Computed values

| formula | symmetry | method | density of states within about 0.4 eV of the Fermi level [states/eV per atom] |
|---|---|---|---|
| TaWS2Se2 | P-6m2 | optB88-vdW | 0.355 |